DFT results

orthorhombic Fe7Co (Cmmm), [010]–[001] shear strain: +3.6% by MEAM (force field) → strain-induced change in total energy 1.734 meV atom⁻¹, shear stress 1.309 GPa
orthorhombic MnFe4Co3 (Cmm2), (001) plane strained biaxially by +1.5%, remaining dimensions unchanged by MACE-MPA-0 (machine-learned potential) → strain-induced change in total energy 6.324 meV atom⁻¹, direction-averaged in-plane stress σ_ip (positive for tension) 5.693 GPa
YNbO4 (P21/c), +2.4% biaxial strain in the (001) plane by MACE-MPA-0 (machine-learned potential) → strain-induced change in total energy 12.76 meV atom⁻¹, direction-averaged in-plane stress σ_ip (positive for tension) 6.090 GPa
trigonal ordered Ga0.5Al0.5N (P3m1), (0001) plane strained biaxially by +1.6%, remaining dimensions unchanged by PET-OMat-S (machine-learned potential) → strain-induced change in total energy 8.036 meV atom⁻¹, direction-averaged in-plane stress σ_ip (positive for tension) 6.935 GPa
monoclinic TaNb5N6 (C2/m), (001) biaxial strain, ε = -2% by PET-MAD-S 1.6 (machine-learned potential) → strain-induced change in total energy 16.22 meV atom⁻¹, direction-averaged in-plane stress σ_ip (positive for tension) -12.46 GPa
orthorhombic Mn2Fe3Ni7 (Fmmm), (001) plane strained biaxially by +1%, remaining dimensions unchanged by MEAM (force field) → strain-induced change in total energy 2.892 meV atom⁻¹, direction-averaged in-plane stress σ_ip (positive for tension) 3.945 GPa
rhombohedral Si7C3 (R3m), (0001) biaxial strain, ε = +0.75% by PET-OMAD-S (machine-learned potential) → strain-induced change in total energy 0.677 meV atom⁻¹, direction-averaged in-plane stress σ_ip (positive for tension) 1.076 GPa
TaVSn2S6TeSe (P3m1), +0.8% biaxial strain in the (0001) plane by r2SCAN (remark: doubtful: it includes the strain energy of another functional's geometry) → strain-induced change in total energy 5.325 meV atom⁻¹
YScSi2O7 (C2), +2.4% biaxial strain in the (001) plane by r2SCAN → strain-induced change in total energy 9.850 meV atom⁻¹, direction-averaged in-plane stress σ_ip (positive for tension) 5.330 GPa
AgLiS (Cmcm), +1% biaxial strain in the (010) plane by LDA → strain-induced change in total energy 0.378 meV atom⁻¹, direction-averaged in-plane stress σ_ip (positive for tension) 0.449 GPa
rhombohedral ScGa3O6 (R3), +1.5% uniaxial strain parallel to [11-20] by GFN1-xTB (tight binding) → strain-induced change in total energy 0.916 meV atom⁻¹, uniaxial stress (+ tensile, − compressive) 1.946 GPa
WO2Cl (P4/mmm), +0.8% biaxial strain in the (001) plane by PET-OMat-S (machine-learned potential) → strain-induced change in total energy 3.433 meV atom⁻¹, direction-averaged in-plane stress σ_ip (positive for tension) 3.591 GPa
monoclinic ordered Zn0.5Cd0.5O (Cm), (010) biaxial strain, ε = -2% by PET-OMAD-S (machine-learned potential) → strain-induced change in total energy 4.201 meV atom⁻¹, direction-averaged in-plane stress σ_ip (positive for tension) -2.270 GPa
tetragonal LaPbAlTiO6 (P4_2/mmc), (001) biaxial strain, ε = -1% by PET-MAD-S 1.6 (machine-learned potential) → strain-induced change in total energy 2.641 meV atom⁻¹, direction-averaged in-plane stress σ_ip (positive for tension) -3.704 GPa
cubic perovskite CsCdF3, +1% uniaxial strain parallel to [110] by PET-MAD-S 1.6+D3(BJ) (machine-learned potential) → strain-induced change in total energy 0.341 meV atom⁻¹, uniaxial stress (+ tensile, − compressive) 0.640 GPa
monoclinic PtNi3Ge2Si2 (Pm), (001) biaxial strain, ε = -0.75% by SevenNet-l3i5 (machine-learned potential) → strain-induced change in total energy 0.772 meV atom⁻¹, direction-averaged in-plane stress σ_ip (positive for tension) -1.200 GPa
rhombohedral ZrSn3S8 (R-3m), (0001) plane strained biaxially by +3%, remaining dimensions unchanged by PBEsol → strain-induced change in total energy 11.00 meV atom⁻¹, direction-averaged in-plane stress σ_ip (positive for tension) 2.621 GPa
tetragonal MnFeCo6 (P4/mmm), (110) biaxial strain, ε = -1.6% by SevenNet-0 (machine-learned potential) → strain-induced change in total energy 4.569 meV atom⁻¹, direction-averaged in-plane stress σ_ip (positive for tension) -4.141 GPa
rhombohedral NaLiNb2O6 (R3), (11-20) biaxial strain, ε = +2% by PBEsol → strain-induced change in total energy 5.389 meV atom⁻¹, direction-averaged in-plane stress σ_ip (positive for tension) 3.799 GPa
Ti3Se2O4 (C2), -1.5% biaxial strain in the (001) plane by PET-OMat-S (machine-learned potential) → strain-induced change in total energy 1.383 meV atom⁻¹, direction-averaged in-plane stress σ_ip (positive for tension) -0.584 GPa
demicheleite-(Cl) (BiSCl), (001) plane strained biaxially by +3%, remaining dimensions unchanged by PET-OMat-S+D3(BJ) (machine-learned potential) → strain-induced change in total energy 8.285 meV atom⁻¹, direction-averaged in-plane stress σ_ip (positive for tension) 1.614 GPa
monoclinic Li2AgAl3O6 (C2/m), (001) plane strained biaxially by -2.4%, remaining dimensions unchanged by MACE-MPA-0 (machine-learned potential) → strain-induced change in total energy 12.32 meV atom⁻¹, direction-averaged in-plane stress σ_ip (positive for tension) -9.226 GPa
C, two-dimensional structure, isotropic in-plane strain of +3% by LCBOP (force field) → strain-induced change in total energy 52.86 meV atom⁻¹, mean in-plane 2D stress (positive = tensile) 9.856 N/m
monoclinic PtNiGeSi (P2_1), (100) biaxial strain, ε = +3% by r2SCAN (remark: doubtful: it includes the strain energy of another functional's geometry) → strain-induced change in total energy 3.436 meV atom⁻¹
NaCl-type LaP, [110]–[001] shear strain: +1.2% by PET-OMAD-S (machine-learned potential) → strain-induced change in total energy 0.116 meV atom⁻¹, shear stress 0.096 GPa
AgBiGe2P4 (I-4), +1% biaxial strain in the (001) plane by SevenNet-0 (machine-learned potential) → strain-induced change in total energy 0.918 meV atom⁻¹, direction-averaged in-plane stress σ_ip (positive for tension) 0.622 GPa
CaMgF4 (Cmmm), +1.2% uniaxial strain along [100] by MACE-MPA-0 (machine-learned potential) → strain-induced change in total energy 0.832 meV atom⁻¹, uniaxial stress (+ tensile, − compressive) 1.589 GPa
trigonal Cd2ZnCl6 (P-3m1), +4.5% uniaxial strain parallel to [11-20] by PBE+D3(BJ) → strain-induced change in total energy 4.590 meV atom⁻¹, uniaxial stress (+ tensile, − compressive) 1.309 GPa
MoTe2, two-dimensional structure, uniaxially strained in-plane by +4.5%, normal to a shortest lattice vector by r2SCAN → strain-induced change in total energy 17.39 meV atom⁻¹, σ_2D (uniaxial, tensile positive) 3.260 N/m
AlN (F-43m), +2% uniaxial strain along [001], other dimensions held by CHGNet 0.3.0+D3(BJ) (machine-learned potential) → strain-induced change in total energy 3.358 meV atom⁻¹, uniaxial stress (+ tensile, − compressive) 5.256 GPa
Sn2Ge2Se3Te (Pm), +1.5% biaxial strain in the (001) plane, other dimensions held by rev-vdW-DF2 → strain-induced change in total energy 2.539 meV atom⁻¹, direction-averaged in-plane stress σ_ip (positive for tension) 1.098 GPa
rhombohedral ordered Cd0.2Zn0.8S (R3m), [0001]–[1-100] shear strain: +3% by PET-MAD-S 1.6 (machine-learned potential) → strain-induced change in total energy 1.244 meV atom⁻¹, shear stress 0.663 GPa